Calculated properties

Q: What does GGA-PBEsol give for Sb substituting for Ag (6-fold site) in Ag5Se4 (I4/m) (site fraction 1/15)?
A: The lattice constant c is 4.185 Å, the mean distance from the doped site to its 6 nearest neighbours is 2.882 Å and the change in volume per atom is 0.560 %.

Task: estimate the GGA-PBEsol result for a (10-10) thin film of Y3PdAl3Si2 (ca. 12 Å thick, in the ordered crystal's own setting, outermost Y sites occupied by Lu).
Answer: work function 3.2 eV

Q: What does r²SCAN give for Mo3CrC4 (Imm2)?
A: The volume is 10 Å³ per atom.

Task: estimate the HSE result for Ag substituting for In in Ca8PtIn2 (P-1) (site fraction 1/6).
Answer: density of states within about 0.4 eV of the Fermi level 0.596 states/eV per atom

Task: estimate the GGA-PBEsol result for Ba substituting for Sc in scandium orthoaluminate perovskite (Pnma) (site fraction 1/8).
Answer: net spin moment of the cell 1 μB and largest spin moment on one atom 0.176 μB

Task: estimate the r²SCAN result for a neutral Mg-on-Th antisite in C15 Mg2Th (in the magnesium-rich limit, using a cell of 24 atoms).
Answer: defect formation energy 0.2 eV

Q: What does MS-PBEl give for a neutral vacancy on the O sublattice (4-fold site) in barium metatantalate (P4/mmm) (pure-element reservoirs, 36-atom supercell) (remark: doubtful: it includes the strain energy of another functional's geometry)?
A: The defect formation energy is 6.0 eV.

Task: estimate the r²SCAN result for a (110) thin film of Cs2CrF6 (approximately 13 Å thick).
Answer: largest spin moment on one atom 1.710 μB

Q: What does SevenNet-l3i5+D3(BJ) (machine-learned potential) give for Sr2SnI6 (C2/m)?
A: The bulk modulus is 12 GPa.

Task: estimate the PBEsol0 result for Sn substituting for As in diarsenic pentasulfide (C2/c) (site fraction 1/8).
Answer: theoretical gap between filled and empty levels 1.848 eV, net spin moment of the cell 1 μB and largest spin moment on one atom 0.282 μB

Q: What does r²SCAN give for LaCrF6 (Fm-3m)?
A: The theoretical band gap is 3.5 eV.

Task: estimate the LDA result for the (001) face of MoRu6Al5 (Immm) (6.3 Å thick) (remark: doubtful: it includes the strain energy of another functional's geometry).
Answer: surface energy 2.7 J/m²

Q: What does PET-MAD-S 1.6 (machine-learned potential) give for a neutral Nb-on-Sn antisite (next to 1 Hf, 4 Nb and 4 Zr) in HfZrNb2Sn2 (I4mm) (pure-element reservoirs, 30-atom supercell)?
A: The defect formation energy is 2.8 eV.

Q: What does r²SCAN give for the (100) face of In4GeS3 (I4/mmm) (13.9 Å thick)?
A: The surface energy is 0.4 J/m².

Q: What does HSE give for Lu substituting for Y in YZnGa2 (P4/mmm) (site fraction 1/8)?
A: The density of states within about 0.4 eV of the Fermi level is 0.280 states/eV per atom.

Task: estimate the PET-MAD-S 1.6 (machine-learned potential) result for Hf2GaN (R-3m).
Answer: shear modulus (Hill average) 96.19 GPa, Young's modulus (Hill average) 236.2 GPa, elastic constant C11 287.6 GPa, elastic constant C12 71.00 GPa, elastic constant C13 71.80 GPa and elastic constant C33 297.2 GPa

Q: What does GGA-PBEsol give for ZrCoGe (Cmc21)?
A: The volume is 15 Å³ per atom.

Q: What does r²SCAN give for BeCdPb2As4 (I-42m)?
A: The density is 6.552 g/cm³, the mean distance to the nearest neighbour is 2.433 Å, the lattice constant a is 6.044 Å, the lattice constant c is 11.59 Å and the mean distance from Pb to its 4 nearest neighbours is 2.725 Å.

Q: What does mBEEF give for D024 TiPt3?
A: The density of states within about 0.4 eV of the Fermi level is 0.491 states/eV per atom.

Q: What does SOGGA give for HfTaNbTe6 (Cm) (remark: doubtful: it includes the strain energy of another functional's geometry)?
A: The energy of mixing from HfTa2Te6 and HfNb2Te6 in the C2/m structure is -1.172 meV/atom.

Experiment gives bulk Bi2Ti2O7 (Fd-3m) a band gap of 3.0 eV.
Q: What does HSE give for the (110) face of bismuth pyrotitanate (C2/m) (5.6 Å thick)?
A: The theoretical smallest direct gap is 3.882 eV.

Task: estimate the GGA-PBEsol result for Zr2Rh2SbAs (P-4m2).
Answer: elastic Debye temperature 349.2 K

Task: estimate the r²SCAN+D3(BJ)-ATM result for BaSrCdAs2 (Cmc21).
Answer: volume 30 Å³ per atom

Task: estimate the r²SCAN result for the (11-20) face of BiGaO3 (R-3) (10.3 Å thick).
Answer: mean distance to the nearest neighbour 1.976 Å, distance between the film's outermost nuclei 9.509 Å and shortest distance between two atoms 1.828 Å